the breaking of the silicon–silicon bond in Si(GeH3)(SiH3)(OH)-SiH3 (a molecular model of SiGe) by the HF2⁻ ion in water (associative attack at 1 molar etchant, with 3 more water molecules included explicitly) was studied in ωB97M-V/C-PCM//B3LYP-D4 (remark: this method missed its lab check; the change with temperature is unreliable; rough, as its top isn't a saddle), where its log10 of the Eyring rate per bond in s⁻¹ (80 °C, 1 mol/L of etchant) equals 0.9.

Sr2PbGe2 in Cmmm (r2SCAN structure, axes a < c < b) was studied in PBEsol + Boltzmann transport with a constant mean free path (remark: the same calculation in r2SCAN missed its lab check; a component's sign depends on the scattering that is assumed), where its ordinary weak-field Hall coefficient at 295 K (negative if electron-like) (field along a) equals 2.38 ×10⁻¹⁰ m³/C, its ordinary weak-field Hall coefficient at 295 K (negative if electron-like) (field along b) equals 0.007 ×10⁻¹⁰ m³/C, its ordinary weak-field Hall coefficient at 295 K (negative if electron-like) (field along c) equals 4.79 ×10⁻¹⁰ m³/C and its ordinary weak-field Hall coefficient at 295 K (negative if electron-like) (averaged over directions) equals 2.40 ×10⁻¹⁰ m³/C.

Within HSE06 on r²SCAN geometries, an In atom (bonded to 5 O; to 6 O without the defect; 2.37 Å from the defect) at an O vacancy (charge +2; the missing O was bonded to 2 In and 2 Zn; nearest metals In at 2.4 Å, Zn at 2.4 Å, In at 2.4 Å, Zn at 2.5 Å and Zn at 3.2 Å) in amorphous InGaZnO4 (cooled at 270 K/ps) (remark: such values missed their lab check, which had only other elements; a learned potential made the glass; the sign means little, as η is near 1) is found to have a quadrupole coupling C_Q of ¹¹⁵In of 202 MHz.

Within LAK on r²SCAN geometries, an O atom (bonded to 3 In at 2.05 to 2.13 Å) in a-In-Ga-O (cation ratio In:Ga = 3:1) (melt-quench model no. 4, without defects) (remark: such values missed their lab check; a learned potential made the glass) is found to have a quadrupole coupling C_Q of ¹⁷O of 5.22 MHz.

Within RPBE, Cl substituting for Si at the Σ3 (112)[1-10] symmetric tilt grain boundary in fluorite CoSi2 (one solute atom per 1.04 nm²) (remark: not checked against measurements) is found to have a segregation energy from a substitutional site in bulk CoSi2 (negative if bound) (most stable site) of -1.09 eV.

Within r²SCAN with HSE06 band edges, arsenic incorporated on the sulfur sublattice (As_S) in hawleyite (cadmium sulfide) (growth conditions chosen to minimise the dopant's formation energy, chemical potentials of -0.1 eV (As) and -1.38 eV (S) referenced to the elements) (remark: the defect may not keep this charge in a larger cell; an unsure finite-size correction; not checked against measurements) is found to have a formation energy with Fermi level at valence band top (charge +4) of 0.40 eV.

Within r²SCAN ΔSCF, carbon incorporated on the oxygen sublattice (C_O) in monoclinic hafnium oxide in P21/c (charge -2, on the O site with 4 Hf at 2.14 to 2.25 Å, atom: O with 3 Hf at 1.99 to 2.17 Å, 2.6 Å from the defect) (remark: such values missed their lab check) is found to have a core-level O 1s binding-energy shift (relative to the same site in the perfect crystal) of -0.77 eV, a core-level O 1s binding-energy shift (relative to the mean over O's sites in the perfect crystal) of -1.02 eV, an initial-state part of the O 1s shift (relative to the same site in the perfect crystal) of -0.69 eV and a final-state (screening) part of the O 1s shift (relative to the same site in the perfect crystal) of -0.08 eV.

The etch step *IrF3 + *F → IrF4(g) (the Ir is an adatom, and takes F from the terrace) on (111) surface of iridium carrying 1.0 F per nm² on the terrace (1.02 nm^2 surface supercell) was studied in r²SCAN+rVV10 (remark: not checked against measurements; a higher saddle may lie on the way; the open-shell product is less sure), where its overall barrier (largest rise from any state to a later one, desorption included) equals 3.26 eV.

Carbon incorporated on the aluminum sublattice (C_Al) in 2H-aluminum nitride (lowest formation energy configuration for each q) was studied in HSE06 hybrid DFT (remark: not checked against measurements), where its lowest principal value of the elastic dipole (positive if it expands the crystal) (charge 0) equals -13.9 eV, its middle principal value of the elastic dipole (positive if it expands the crystal) (charge 0) equals -13.5 eV and its highest principal value of the elastic dipole (positive if it expands the crystal) (charge 0) equals 2.5 eV.

an adatom of Cu on free-standing monolayer phosphorene was studied in dielectric-dependent range-separated hybrid r²SCAN (remark: such values missed their lab check), where its transition level above valence band (+1/0) equals 1.17 eV, its transition level below conduction band (+1/0) equals 0.98 eV, its transition level relative to the vacuum level (+1/0) equals -4.59 eV, its transition level above valence band (0/-1) equals 1.62 eV, its transition level below conduction band (0/-1) equals 0.53 eV and its transition level relative to the vacuum level (0/-1) equals -4.13 eV.

Within PBE0-D3(BJ)//ωB97X-D3(BJ), gaseous WF5(SMe) (name: pentafluoro(methanethiolato)tungsten) (remark: not checked against measurements) is found to have a vertical ionization energy of 10.29 eV, an adiabatic ionization energy of 9.35 eV, a vertical electron affinity of 2.55 eV, an adiabatic electron affinity of 3.02 eV and an anion vertical detachment energy of 3.43 eV.

In-substituted polar orthorhombic HfO2 with In on 6.25% of cation sites and 1.56% of the O sites vacant to compensate it ((001)-oriented film, ε = +2% (biaxial), one Hf30In2O63 special quasirandom structure, monodomain, x1 along the long cell axis, x3 along P referenced to fluorite) was studied in r²SCAN+rVV10 (remark: not checked against measurements), where its elastic constant C11 equals 271 GPa, its elastic constant C22 equals 376 GPa, its elastic constant C33 equals 369 GPa, its elastic constant C23 equals 115 GPa, its elastic constant C13 equals 80 GPa and its elastic constant C12 equals 88 GPa.

Within ωB97M-V/C-PCM//B3LYP-D4, the aqueous cleavage of the Si-O bond of Si(OSiH3)2(OH)-OSiH3 (a cluster model of SiO2) by HF2⁻ with NH4⁺ (3 further explicit waters, etchant at 1 mol/L, its parts already together, associative path) (remark: this method missed its lab check; the change with temperature is unreliable) is found to have a log10 of the Eyring rate per bond in s⁻¹ (80 °C, 1 mol/L of preassociated etchant) of 2.3.

Within transition-state theory on rev-vdW-DF2//r²SCAN+rVV10, the reaction [C5H13O2Si]* + Ru(tmm)(CO)3 → [C5H13O2Si]Ru(tmm)(CO)2* + CO (Ru(tmm)(CO)3 = tricarbonyl(trimethylenemethane)ruthenium) at a full inhibitor layer of trimethoxy(propyl)silane (bound by Si(nPr)(OMe)3 + H* → SiC5H13O2* + CH4O; 2.0 per nm²), less one molecule per cell, on amorphous WO3 with 4.1 OH per nm² (a model of tungsten's native oxide) (1.46 nm² cell, gas at 10 Pa) (remark: not checked against measurements; an unconfirmed saddle; one patch of a glass that a learned potential made; with estimated vibrations) is found to have a log10 of the net rate per site in s⁻¹, ignoring competing reactions (150 °C) of -16.3, a log10 of the net rate per site in s⁻¹, ignoring competing reactions (250 °C) of -13.4 and a log10 of the net rate per site in s⁻¹, ignoring competing reactions (350 °C) of -11.4.

Si(111), H-capped at every top Si atom, with I in place of 5.2 H per nm² (1.15 nm^2 surface supercell) was studied in HSE06//r²SCAN+rVV10 (remark: r2SCAN+rVV10 missed its lab check on level shifts), where its shift of the vacuum level from the unmodified surface (against the potential deep in the slab) equals 0.46 eV.

the intermediate state in Ga-N bond cleavage by H3PO4(aq) in GaN modeled as the cluster Ga(OH)2(H2O)-NH2 (3 further explicit waters, etchant at 1 mol/L, a path on which the metal first binds the new group; at this point: with the bond whole and a new group other than water on the metal) was studied in ωB97M-V/SMD//B3LYP-D4, where its Ga-N Wiberg bond order (bond to the leaving group) equals 0.49, its intrinsic atomic orbital charge on the central Ga equals 1.39 e and its intrinsic atomic orbital charge on the leaving N equals -0.79 e.

adsorbed CHF3 on β-Si3N4(0001) with surface densities of 6.0 nm⁻² OH and 6.0 nm⁻² NH (non-dissociative adsorption, θ = 0.67 nm⁻²) was studied in r²SCAN+rVV10 (remark: the surface is metastable, as it has a lower form), where its shortest nonbonded distance from adsorbate F to surface H equals 2.34 Å, its largest change in C-F bond length on adsorption equals 0.014 Å and its largest change in C-H bond length on adsorption equals -0.003 Å.

The reaction MoO2Cl2 → MoO2Cl2* (in which the surface's O-Si bond parts) at a full inhibitor layer of aniline (bound by aniline → C6H6N* + H*; 1.4 per nm²) on dehydrated amorphous SiO2 with 1.4 free OH groups per nm² and strained, exposed Si atoms (cell footprint 1.45 nm², gas pressure set to 10 Pa) was studied in transition-state theory on optB88-vdW//r²SCAN+rVV10 (remark: not checked against measurements; one patch of a glass that a learned potential made; the product can fall back, so it assumes a further step that takes 1 s; the slab has a lower form; with estimated vibrations), where its log10 of the net rate per site in s⁻¹, ignoring competing reactions (250 °C) equals -3.0, its log10 of the net rate per site in s⁻¹, ignoring competing reactions (400 °C) equals -5.5 and its log10 of the net rate per site in s⁻¹, ignoring competing reactions (550 °C) equals -7.1.

Within r²SCAN+rVV10, a wurtzite-type GaN(0001) capacitor with N-terminated TaN(111) electrodes at zero bias (8-cation-layer film, NaCl-type TaN coherently strained to it, single domain, atomically abrupt interfaces, polarization pointing from layer 1 to the last layer) (remark: not checked against measurements; an electrode reconstructed) is found to have an out-of-plane polar cation-anion offset in cation plane 1 of 0.66 Å, an out-of-plane polar cation-anion offset in cation plane 2 of 0.63 Å, an out-of-plane polar cation-anion offset in cation plane 3 of 0.63 Å, an out-of-plane polar cation-anion offset in cation plane 4 of 0.63 Å, an out-of-plane polar cation-anion offset in cation plane 5 of 0.63 Å and an out-of-plane polar cation-anion offset in cation plane 6 of 0.63 Å.

chlorine transfer to the surface (SiH3Cl* → SiH3* + Cl*) on tetragonal MoSi2(112) with Si termination and an initial Si adatom density of 16.9 nm⁻² (cell cross-section 1.24 nm^2) was studied in r²SCAN+rVV10//rev-vdW-DF2 (remark: the same calculation in rev-vdW-DF2 missed its lab check on clean surfaces' barriers; the surface itself rearranges; the layer rearranges into a lower form than its reference; the layer has a lower arrangement that the search missed; counts from the reactant's rearranged layer), where its activation barrier from the adsorbed reactant equals 0.66 eV and its reverse activation barrier from the separately adsorbed products equals 2.17 eV.

An ordered monolayer of the carboxylic acid C3H6O2 (R-COOH → RCOO* + H*, R = ethyl, H* on a surface anion) on adsorbate-free anatase TiO2(101) (5.17 molecules per square nanometre, with 2 in the computational cell) was studied in r²SCAN+rVV10 on rev-vdW-DF2 geometries (remark: not checked against measurements; protons moved, so the layer isn't quite the equation's product), where its reaction energy per molecule (from the uncoated surface and the gas, negative if favourable) equals -1.46 eV.

Within harmonic transition-state theory on optB88-vdW//rev-vdW-DF2, the reaction between Al(C2H5)2 and Co(tmeda)Cl2 giving Al(C2H5)2Cl and Co(tmeda)Cl on the Al/Co-terminated (110) facet of CoAl (all species adsorbed) (tmeda: tetramethylethylenediamine) (remark: the same calculation in rev-vdW-DF2 missed its lab check on barriers; only an estimate, as no saddle converged) is found to have a log10 of the forward rate constant in s⁻¹ (200 °C, per site at unit coverages) of 8.3, a log10 of the forward rate constant in s⁻¹ (300 °C, per site at unit coverages) of 8.9, a log10 of the forward rate constant in s⁻¹ (400 °C, per site at unit coverages) of 9.4 and a log10 of the backward rate constant in s⁻¹ (300 °C, per site at unit coverages) of 2.4.

Within TASK on r²SCAN+rVV10 geometries, a shorted capacitor of polar (Pca21) Hf0.5Zr0.5O2 (001) between Si-ended CoSi2(001) electrodes (6 cation planes thick, ordered alloy, fluorite-type CoSi2 strained to fit the film, abrupt single-domain model, polarization counted from cubic fluorite) (remark: not checked against measurements; the electrode is strained by up to 5.1%; the film is so thin that its interfaces distort its middle) is found to have an out-of-plane electric field in the film (negative if it opposes the polarization) of -0.4 MV/cm.

Within harmonic transition-state theory on r²SCAN+rVV10//rev-vdW-DF2, the reaction Rh(acac)(cod)* → Rh(CH3C(O)CHC(CH2)O)(cod)* + H* on Rh(111) precovered with 10.2 Si per nm² (1.57 nm² cell, acac: acetylacetonate, cod: 1,5-cyclooctadiene) (remark: the same calculation in rev-vdW-DF2 missed its lab check on clean surfaces' barriers; the barrier may be far too high, as the path may not begin at the reactant's lowest pose; only an estimate, as no saddle converged; the slab's lower magnetic state isn't used; may be too fast, as any rise to the separated fragments isn't counted) is found to have a log10 of the reaction probability per collision from the gas (300 °C) of 0.0.

Within LAK on r²SCAN geometries, a Zn atom (bonded to 4 O; 3.46 Å from the defect) at interstitial H (charge -1; as H on metal; nearest metals Zn at 1.7 Å, Ga at 1.7 Å, Ga at 3.1 Å, Ga at 3.4 Å and Zn at 3.5 Å) in amorphous In-Ga-Zn oxide (In:Ga:Zn = 2:2:1) (remark: such values missed their lab check; a learned potential made the glass; usually not the lowest form at this charge) is found to have a quadrupole coupling C_Q of ⁶⁷Zn of 32.0 MHz.

atomic C adsorbate on the Al3Ti(110) surface with Al termination was studied in RPBE//rev-vdW-DF2 (remark: the same calculation in rev-vdW-DF2 missed its lab check), where its formation energy (against CH4(g) and H2(g)) equals 2.52 eV.

Within ωB97M-V//ωB97X-D3(BJ), the gas-phase dissociative ionization e⁻ + Si3Cl8 → SiCl3SiCl2SiCl2⁺ (rearranged) + Cl + 2 e⁻ (parent molecule: octachlorotrisilane) (remark: not checked against measurements) is found to have a thermochemical threshold energy at 0 K of 11.47 eV.

an intermediate complex in the ligand exchange BF3 + BCl3 → BClF2 + BCl2F in the gas phase (on the singlet surface, new bonds made with the old ones still present) was studied in PW6B95-D3(BJ)//ωB97X-D3(BJ) (remark: not checked against measurements), where its enthalpy at 298 K relative to the separated reactants equals 62.0 kJ/mol.

Within rev-vdW-DF2, a parallel bilayer of GaSe-type AlS on H-MoTe2 in AbA CaaC stacking (sites lettered from the bottom, anions in capitals, strained to a common lattice) (remark: not checked against measurements) is found to have an electrostatic potential step (vacuum above minus below) of 50.2 mV, an interlayer shear mode of rigid layers of 16.1 cm-1 and an interlayer breathing mode of rigid layers of 32.6 cm-1.

Hf0.5Zr0.5O2 (polar orthorhombic, Pca2_1) co-doped with Y on 3.12% and Sc on 3.12% of cation sites, with charge-compensating vacancies on 1.56% of the O sublattice (no applied stress, one SQS realization with cell contents Hf15Zr15YScO63) was studied in r²SCAN+rVV10 (remark: not checked against measurements), where its Hill bulk modulus equals 217 GPa and its Hill shear modulus equals 107 GPa.

Within rev-vdW-DF2, the reaction cyclo[CH2CHCHCHCHCH]* → C6H6* + H* on Ru(0001) is found to have a C-H distance in the transition state (breaking bond) of 1.60 Å, a magnitude of the transition state's imaginary frequency (rigid slab) of 926 cm-1, a net Bader charge on the adsorbate in the transition state of -0.39 e and a zero-point correction to the forward barrier of -0.14 eV.

Within LAK on r²SCAN geometries, an O atom (bonded to 1 In, 1 Ga and 2 Zn; 3.27 Å from the defect) at interstitial H (charge -1; as H on metal; nearest metals Ga at 1.7 Å, In at 1.9 Å, Zn at 2.7 Å, In at 3.1 Å and Zn at 3.2 Å) in amorphous oxide with a metal composition of In:Ga:Zn = 1:1:2 (remark: such values missed their lab check; a learned potential made the glass; usually not the lowest form at this charge) is found to have a quadrupole coupling C_Q of ¹⁷O of -3.29 MHz.